rhombohedral Ba4N2FI (No. 166) (fixed Ba4N2FBr cell) was studied in r²SCAN-L, where its calculated smallest direct gap equals 0.994 eV.
Within DFT (r2SCAN), tetragonal Cu2AuIn (No. 123) is found to have a lowest ω_opt(Γ) (< 0 if imaginary) of 56.81 cm⁻¹.